PBEsol on HSE06 geometries gives a Ge–Si defect pair (Ge$_{Y}$–Si$_{Y}$) in cubic Y$_2$O$_3$ in Ia$\bar{3}$, cubic (charge +1, spin 1/2, on the Y site with 6 O at a mean 2.28 Å and the Y site with 6 O at a mean 2.28 Å, about C1 symmetry, nucleus: Si with 4 O at 1.66 to 1.69 Å, part of the defect, 3.97 Å from the atom with the most spin) (remark: this charge is never the stable one; the isotropic part lacks core polarization) an isotropic hyperfine interaction with the ²⁹Si nucleus of -1.44 MHz and an A$_{dip}$(²⁹Si) (A∥ = A$_{iso}$ + 2A_dip) of 0.21 MHz.
r2SCAN ΔSCF on r2SCAN+rVV10 geometries predicts that a Si atom (bonded to 2 F and H, and to 3 Ru of the surface) of intact adsorbed SiF2 on Ru(0001) with one fcc-bound H atom per top-layer Ru atom (θ = 0.99 nm⁻²) (remark: not checked against measurements; a bond of the surface opens) has a Si 2p3/2 BE shift from Si with 2 bonded F neighbors in SiF$_2$ vapor (WF of the adsorbate-free surface added) of -4.01 eV, a silicon 2p3/2 chemical shift (initial-state part, relative to silicon bonded to 2 F in SiF$_2$ vapour, after adding the work function of the surface without adsorbates) of 0.13 eV and a final-state (FS) term of the Si 2p3/2 CLS (ref. Si bound to 2 F in SiF$_2$ gas, adsorbate-free surface WF added) of -4.14 eV.
TASK predicts that the oxygen vacancy with 2 adjacent Hf replaced by 2 La near the interface between amorphous HfO$_2$ and amorphous InGaZnO$_4$ (in the amorphous HfO$_2$, 5.7 Å away from interface 1) (remark: one site in one model; a metastable level in HSE06; involves a charge at which the stack's own anions bond to each other; the same calculation in HSE06 missed its lab check) has an E(+2/+1) − E$_V$, with E$_V$ of amorphous InGaZnO$_4$ of 1.33 eV.
HSE06 ΔSCF on r2SCAN+rVV10 geometries gives a surface Ga atom (bonded to 3 As, and to Cl of the adsorbate; 0.7 Å below the adsorbate-free surface's top heavy atom) beside intact adsorbed Cl2 on clean (110) surface of In$_{0.5}$Ga$_{0.5}$As (θ = 0.69 nm⁻²) (remark: its lab check passed, but had no case like this; the alloy is an ordered stand-in; at best metastable, as a reacted form is lower) a Ga 2p3/2 relative binding energy (substrate line set to zero) of 0.30 eV.
LAK on r2SCAN geometries gives a Zn atom (bonded to 4 O; 2.99 Å from the defect) at an O vacancy (charge +2; the missing O was bonded to 1 Ga and 2 Zn; nearest metals Zn at 2.0 Å, Zn at 2.7 Å, Ga at 2.7 Å, Zn at 2.8 Å and Zn at 3.0 Å) in non-crystalline Ga-Zn oxide of metal composition Ga:Zn = 1:5 (remark: such values missed their lab check; a learned potential made the glass; includes a lasting rearrangement of the glass; the sign means little, as η is near 1) a C_Q (e²qQ/h) of ⁶⁷Zn of -11.2 MHz.
LDA predicts that anatase TiO$_2$:Y,V (1 Y and 1 V at Ti sites, 8-formula-unit cell) (lowest arrangement found, stress-free, space group Cmm2, the ideal anatase cell's axes a ≤ b) (remark: the same calculation in r2SCAN+rVV10 missed its lab check; functionals give different space groups; the cell is polar, so this may be a frozen ferroelectric's response) has a relative weight of the soft mode in the phonon part of the permittivity (E ∥ b) of 0.35.
LAK on r2SCAN geometries predicts that a Zn atom (bonded to 5 O; 3.40 Å from the defect) at an O vacancy holding one H (charge -1; as H on metal; the missing O was bonded to 1 Ga and 2 Zn; nearest metals Ga at 1.6 Å, Zn at 1.7 Å, Zn at 2.3 Å, Zn at 3.1 Å and Zn at 3.2 Å) in non-crystalline In–Ga–Zn oxide with [In]:[Ga]:[Zn] = 1:1:4 (remark: such values missed their lab check; a learned potential made the glass; metals trap two of the electrons, and in HSE06 such forms are almost never as stable as charge +1) has a C_Q (e²qQ/h) of ⁶⁷Zn of -20.3 MHz.
r²SCAN gives N on O's site next to Si on Hf's site in HfZrO4 in Pc (polar orthorhombic phase, Hf and Zr in alternate (001) planes, charge -1, at a 4-fold site of O, C1 symmetry, atom: the defect's N, with 1 Si, 2 Zr, 1 Hf and 6 O as neighbours) a highest local vibrational mode (LVM) frequency with only this atom allowed to move of 876 cm^-1, an Einstein wavenumber along the intermediate principal axis (all other atoms fixed) of 549 cm^-1 and a lowest principal Einstein frequency of the atom with the rest of the lattice held fixed of 496 cm^-1.
B3LYP-D4/C-PCM gives the third transition state in the aqueous cleavage of the Si-Si bond of Si(OH)3-SiF3 (a cluster model of silicon) by water (3 further explicit waters, in pure water, associative path; at this point: H transfer) a Si–Si distance to the leaving group of 4.211 angstrom and a magnitude of the unstable-mode frequency of 865 cm^-1.
r²SCAN gives oxygen vacancy (V_O) close to the interface between amorphous La$_2$O$_3$ and amorphous SiO$_2$ (6.1 Å from interface 1 in a-La$_2$O$_3$, coordinated by 4 La) (remark: one site in one model; a lower electronic state wasn't relaxed; includes a wider rearrangement of the stack; not converged with the cell's size; the same calculation in HSE06 missed its lab check) a disproportionation energy U_eff for 2 D^q → D^(q+1) + D^(q−1), q = 0 of -0.01 eV.
RPBE//r2SCAN+rVV10 predicts that the etch reaction LaF3(s) + PEt3(g) → LaF3(PEt3)(g) of bulk crystalline LaF$_3$ in P-3c1 (remark: only r2SCAN+rVV10 has a lab check's verdict) has an overall reaction energy per removed atom of 1.68 eV.
r2SCAN with HSE06 band edges gives Ag on Mg's site in MgZnO2 in Pmc21 (an ordered alloy, in the growth that favours it most, with chemical potentials relative to the elements of 0 eV for Ag and -4.85 eV for Mg) (remark: the host itself is unstable; the chemical potentials are unsure; the defect may not keep this charge in a larger cell; not checked against measurements) a ΔE$_f$(q = +2) with the Fermi energy at the VBM of 1.34 eV.
HSE predicts that substitutional Tc on the Ti site in tetragonal TiSrO$_3$ (charge -1, spin 1, about C2h symmetry, nucleus: O with 1 Ti at 1.87 Å, 1 Tc at 2.01 Å and 2 Sr at 2.70 to 2.71 Å, 2.01 Å from the atom with the most spin, mean of 2 alike) (remark: some of the distortion may be the host's own) has a ¹⁷O HFC principal value A$_{ii}$ (lowest in magnitude) of -2.04 MHz, a ¹⁷O HFC principal value A$_{ii}$ (second largest in magnitude) of -2.59 MHz, an oxygen-17 hyperfine interaction tensor eigenvalue farthest from zero of 4.70 MHz and a core-polarization contribution to the ¹⁷O isotropic hyperfine coupling constant of 2.96 MHz.
GGA-PBEsol predicts that a (111)-oriented rock-salt MgO/BeO superlattice (alternating 4 and 2 cation layers, zero stress, space group P21/m, pseudocubic axes with a ≤ b ≤ c) (remark: the same calculation in PBEsol on the r2SCAN+rVV10 structure missed its lab check) has an ε$_∞$,aa of 3.10, an ε$_∞$ along b of 3.10 and an ε^∞_cc of 3.10.
PBE0-D3(BJ)/SMD//B3LYP-D4 with no outer waters predicts that the ligand exchange reaction [Zn(NH$_2$OH)$_2$(H$_2$O)$_4$]²⁺ + NH$_2$OH → [Zn(NH$_2$OH)$_3$(H$_2$O)$_3$]²⁺ + H$_2$O in water (ligand, in any protonation state: hydroxylamine) (remark: the same calculation in ωB97M-V/SMD missed its lab check; the method's mean absolute error on like measurements is 10.0 log units; a structure keeps a stray imaginary mode) has a binding constant expressed as log10 K at 25 °C of 2.0.
ωB97M-V/C-PCM//B3LYP-D4 gives the aqueous cleavage of the Si-O bond of Si(OSiH3)(OH)2-OSiH3 (a cluster model of SiO2) by H3PO4 (6 further explicit waters, etchant at 1 mol/L, associative path) (remark: this method missed its lab check; the change with temperature is unreliable) a log10(k$_{Eyring}$/s⁻¹) per bond at 80 °C with 1 mol/L etchant of -1.0 and a log10(k$_{Eyring}$/s⁻¹) per bond at 160 °C with 1 mol/L etchant of -0.6.
HSE06 on r2SCAN geometries gives a Ga atom (bonded to 4 O; 3.86 Å from the defect) at an O vacancy with one H 3.2 Å away (charge -1; as H on metal; the missing O was bonded to 3 Ga; the metals nearest to the vacant site are Ga at 1.6 Å, In at 1.8 Å, Ga at 2.1 Å, Ga at 3.1 Å and Ga at 3.4 Å) in non-crystalline In-Ga oxide of metal composition In:Ga = 1:5 (remark: such values missed their lab check; a learned potential made the glass; metals trap two of the electrons, and in HSE06 such forms are almost never as stable as charge +1) a C_Q (e²qQ/h) of ⁷¹Ga of 7.3 MHz.
PBEsol on HSE06 geometries gives a Mg–vacancy defect pair (Mg$_{Al}$–Vac$_{O}$) in θ-Al$_2$O$_3$ (charge 0, spin 1/2, on the O site with 3 Al at a mean 1.83 Å and the Al site with 6 O at a mean 1.93 Å, about C1 symmetry, nucleus: O with 4 Al at 1.78 to 1.99 Å, 1.78 Å from the atom with the most spin) (remark: this charge is never the stable one) an isotropic hyperfine interaction with the oxygen-17 nucleus of -17.9 MHz, an axial component of the ¹⁷O hyperfine tensor, (A∥ − A$_{iso}$)/2 of -3.37 MHz, an e²qQ/h for ¹⁷O of -1.06 MHz and an atomic spin population (Voronoi partitioning) of 0.020 electrons.
r2SCAN+rVV10 predicts that t-phase Hf$_{0.5}$Zr$_{0.5}$O$_2$ (space group P42/nmc) with 9.38 cation% Al and 9.38 cation% V (zero stress, one Hf$_{13}$Zr$_{13}$Al$_3$V$_3$O$_{64}$ special quasirandom structure (SQS)) (remark: not checked against measurements; the tetragonal cell is distorted, and is tetragonal only on average) has a Hill bulk modulus, B$_H$ of 166 GPa and a shear modulus G (VRH) of 65 GPa.
HISS predicts that a substitutional Nb dopant in C in Fd$\bar{3}$m, cubic (total magnetic moment 0 μB for q = +1 and 1 μB for q = 0) (remark: such values missed their lab check) has a reorganization energy in charge state +1, from the optimized geometry of charge state 0 of 0.56 eV, a HR factor, q = +1, starting at the q = 0 geometry of 15, a 1D effective phonon energy ħΩ, charge +1, +1/0 CCD of 37 meV, a reorganization energy in charge state 0, from the optimized geometry of charge state +1 of 0.84 eV, a HR factor, q = 0, starting at the q = +1 geometry of 33 and a 1D effective phonon energy ħΩ, charge 0, +1/0 CCD of 25 meV.
HSE gives an O–S defect pair (O$_{C}$–S$_{C}$) in 4H-SiC (ground-state configuration in each charge state) (remark: not checked against measurements) a V$_{rel}$ (q = 0) of 14.4 Å³, a formation energy sensitivity to equibiaxial tensile strain in the (001) plane for the defect with charge 0, ∂E$_{form}$/∂ε of -531 meV/%, a strain derivative of the defect formation energy for uniaxial stress along [100] (tensile strain positive), charge state 0, minimum over defect orientations of -255 meV/% and a strain derivative of the defect formation energy for uniaxial stress along [100] (tensile strain positive), charge state 0, maximum over defect orientations of -126 meV/%.
GGA-PBEsol predicts that the band of the O-H stretch of weakly hydrogen-bonded OH bonded to Si (the 3rd highest in wavenumber of 3 such; one mode per cell) at the reacting site after the step Hf-O-H* + ZrCl4 → Hf-O-ZrCl3* + HCl (earlier: HfCl4 binds at O-H and loses Cl as HCl, then H2O replaces the grafted group's Cl with OH, releasing HCl (three times)) on α-cristobalite SiO$_2$(101) surface with 4.9 single silanol groups per nm² (1.6 nm² per periodic cell) (remark: such values missed their lab check in r2SCAN+rVV10; the product may have lower forms) has a vibrational frequency in the harmonic approximation of 3391 cm^-1.
r2SCAN+rVV10 gives the reaction Pb (adatom) + Ge (top layer) → Pb (top layer) + Ge (adatom) (an adatom's exchange into the top layer) on clean Ge(001)-2×1 (2.56 nm² cell) (remark: not checked against measurements) a reaction barrier of 1.18 eV and a reverse barrier height E$_b$,rev of 0.95 eV.
r²SCAN predicts that O-site N near the a-HfO$_2$/a-In$_3$GaZn$_2$O$_8$ interface (in the amorphous In$_3$GaZn$_2$O$_8$, 6.4 Å away from interface 1) (remark: one site in one model; a metastable level in HSE06; the glass itself may hold the carrier; includes a wider rearrangement of the stack; the same calculation in HSE06 missed its lab check) has an E(+3/+2) − E$_V$, with E$_V$ of amorphous In$_3$GaZn$_2$O$_8$ of 0.34 eV.